Simulation summary

Crystal, Space group, Functional, Remark, Energy of mixing from Zn3P2O8 and Zn3As2O8 in the P-1 structure [meV/atom]
Zn₃AsPO₈, No. 1, vdW-DF-cx, doubtful: it includes the strain energy of another functional's geometry, -1.750